## LaNi₃/6H-SiC(0001) contact
r²SCAN results
specific interface energy γi: 0.93 J m-2

## Al₅C₃N(0001) [P6₃/mmc]/BaZnF₄(010) [Cmc2₁] interface
r²SCAN+rVV10 with HSE06 band edges results
valence band step from BaZnF₄ to Al₅C₃N: 5.71 eV
conduction band step from BaZnF₄ to Al₅C₃N: 0.84 eV

## Ca₄As₂O(001) [I4/mmm]/AlN(101̄0) [P6₃mc] interface
r²SCAN+rVV10 with HSE06 band edges results
valence band step from AlN to Ca₄As₂O: 2.09 eV
conduction band step from AlN to Ca₄As₂O: -1.69 eV

## CoZn₁₃/β-Ga₂O₃(001) contact
r²SCAN with HSE06 band edges results
remark: this method failed its lab check
φBn: 0.86 eV
φBp: 3.32 eV

## GaN channel with an a-Hf₀.₈B₀.₂O₁.₃₈N₀.₃₅ dielectric
dielectric-dependent PBE0 results
remark: a learned potential made the glass
calculated Eg,ins: 4.987 eV

## CuAlS₂(110) [I4̄2d] on a ZnS(110) [F4̄3m] substrate
r²SCAN+rVV10 results
work of separation: 1.39 J m-2
distance between the closest film and substrate atoms: 2.28 Å
dipole at the interface: 0.30 eV

## NbPd₃(001) [I4/mmm] on a GaAs(110) [F4̄3m] substrate
r²SCAN+rVV10 results
remark: this method failed a lab check: work of separation
work of separation: 2.52 J m-2

## Lu₂WO₆(100) [P2/c]/MoO₃(100) [Pnma] interface
r²SCAN+rVV10 with HSE06 band edges results
valence band step from MoO₃ to Lu₂WO₆: 2.12 eV
conduction band step from MoO₃ to Lu₂WO₆: 3.66 eV

## MgPd(110) [Pm3̄m] on a NbIr₃(110) [Pm3̄m] substrate
r²SCAN+rVV10 results
work of separation: 3.71 J m-2
shortest nearest-neighbor distance across the interface: 2.55 Å
contact potential: -0.47 eV

## P-4m2 InGaP2(100) [zincblende (110)] on Fm-3m RbH(100)
r²SCAN+rVV10 results
work of separation: 0.65 J m-2
shortest nearest-neighbor distance across the interface: 1.85 Å
interfacial dipole energy: 2.88 eV

## double-layer Cd(OH)₂
r²SCAN+rVV10 results
remark: this method failed a lab check: normal stiffness
interlayer normal stiffness: 134.9 GPa/nm

## TiSi₂(010) [Cmcm]/BaSrTi₂O₆(110) [I4mm] [perovskite (100)] contact
r²SCAN+rVV10 with HSE06 band edges results
remark: this method failed a lab check: a barrier's change between two metals on one substrate
φBn: 0.31 eV
φBp: 2.99 eV